DFT results

[PBEsol] Na2CuPS4 (space group I-4): E_form = -0.70 eV atom⁻¹
[LAK] Tl2SBr3Cl3 (space group Fmm2): E_form = -0.69 eV atom⁻¹